Calculated properties

Crystal  Space group  System  observed  Theory  Result
TaRuCN  P3m1  -  -  DFT-PBEsol  elastic constant C13 177.2 GPa; elastic constant C33 572.8 GPa; elastic constant C44 83.19 GPa; Drude plasma energy (mean over directions) 4.293 eV; Drude plasma energy (in the basal plane) 4.704 eV; Drude plasma energy (along c) 3.323 eV
B3 AlP  -  -  -  PET-OMAD-S (machine-learned potential)  shear modulus (Hill average) 42.91 GPa; Young's modulus (Hill average) 109.8 GPa; elastic constant C11 121.2 GPa; elastic constant C12 63.56 GPa; elastic constant C44 56.04 GPa; highest zone-centre vibration of the computed cell 431.4 cm⁻¹
GaAl₂Sb₂As  I4̄m2  -  -  PBEsol+D3(BJ)  calculated band gap 0.39 eV
WMo  P21/m  on the lattice of TiMo  -  DFT-r2SCAN  calculated band gap 0.00 eV
beta-Mg₂Si  -  -  band gap = 0.77 eV (cubic)  DFT-HSE06  calculated band gap 0.59 eV
zinc-blende ZnSe  F-43m  at 1.5 GPa  ZnSe (zincblende, F-43m) at ambient pressure: hole mass = 0.6 m_e (300 K)  DFT-PBE  hole mass (harmonic mean over directions) 0.225 m_e
Ta₂NbN₃  R32  +1.2% biaxial strain in the (0001) plane  -  DFT-r2SCAN  energy relative to the unstrained cell 7.480 meV/atom; mean in-plane stress, positive in tension 9.320 GPa
PbAs2O6  P-31m  -  -  PET-MAD-S 1.6 (machine-learned potential)  volume 12.8 Å³ per atom